Simulation summary

Sc2SeI4 [I4/mmm], on the lattice of Tl2SeI4 by PBEsol -> D(E) averaged from about 0.2 eV below to about 0.2 eV above EF 3.205 states/eV per atom
Ta3W2Ti [P3m1] by PBEsol -> D(E) averaged from about 0.2 eV below to about 0.2 eV above EF 1.088 states/eV per atom, shear modulus (VRH average) 80.23 GPa, Young's modulus E in the Hill approximation 215.2 GPa, C11 326.2 GPa, C12 180.7 GPa, C13 170.8 GPa
TaRu2RhAl2 [P4mm] by PBEsol -> D(E) averaged from about 0.2 eV below to about 0.2 eV above EF 0.481 states/eV per atom, shear modulus (VRH average) 85.59 GPa, Young's modulus E in the Hill approximation 227.2 GPa, C11 269.2 GPa, C12 172.5 GPa, C13 189.2 GPa
CuRh2Pt [I4/mmm] by LDA (remark: doubtful: the average over energy may be far from the value at the Fermi level itself, and can even change the other way) -> D(E) averaged from about 0.2 eV below to about 0.2 eV above EF 1.039 states/eV per atom